[r²SCAN] Ta₂Ru₂CN (space group Pm): ΔHf = -0.27 eV per atom
[HSE06] TiCuZnAl (space group Pmmm), on the lattice of TiAuZnAl: mean density of states in a window of roughly ±0.2 eV centred on EF = 0.617 states/eV per atom, Fermi-surface average of vF = 4.118 10⁵ m/s